Computed values

VTiCSi in P-3m1, -0.8% uniaxial strain along [0001]; AM05; calculated band gap 0.00 eV
AlIn3GaN5 in R3m; r2SCAN+D3(BJ)-ATM; energy of formation -0.44 eV/atom
MoNb2HfAs4 in Pmm2, on the lattice of TaNb2MoAs4; DFT (PBEsol) (remark: doubtful: the average over energy may be far from the value at the Fermi level itself, and can even change the other way); density of states within about 0.2 eV of the Fermi level 0.282 states/eV per atom
BiIn2LaSe4 in P2/m; MACE-MPA-0 (machine-learned potential); bulk modulus 33 GPa
Ni6CrSb in P4/mmm, +1.6% uniaxial strain along [110]; MACE-MPA-0 (machine-learned potential); energy relative to the unstrained cell 1.866 meV/atom; uniaxial stress, positive in tension 2.999 GPa
CoHf2 in I4/mcm; PET-OMat-S (machine-learned potential); lowest optical phonon at the zone centre (negative if imaginary) 77.64 cm⁻¹
Al2TaZr3C2 in P-3m1; SevenNet-l3i5 (machine-learned potential); lowest optical phonon at the zone centre (negative if imaginary) 33.87 cm⁻¹
La4SbP2S in P2/m; r2SCAN meta-GGA; calculated band gap 0.00 eV
Fe4CoPd2Ni in I4/mmm, -1.2% biaxial strain in the (001) plane; EAM (force field); volume 12.4 Å³/atom
HfTi3Si2C6 in P3m1, +0.8% uniaxial strain along [11-20]; B3PW91; calculated smallest direct gap 1.895 eV
aluminum monosulfide in P6_3/mmc; HSE06+D3(BJ); calculated band gap 2.12 eV
Sc3CuPd in P2/m; HSE06 hybrid DFT; calculated band gap 0.00 eV
W2V5Ti in I4/mmm; DFT (PBEsol); volume 14.0 Å³/atom
SnHgLi2S2Te2 in Fmm2; PBEsol+D3(BJ) (remark: doubtful: the gap is so narrow that the bands may be inverted); hole mass (harmonic mean over directions) 0.232 m_e
Mg2LaSi2 in P-3m1; optB88-vdW; calculated band gap 0.00 eV
Ga2Cd3Sr in P6/mmm; AM05 (remark: without LO-TO splitting); top optical phonon 200 cm-1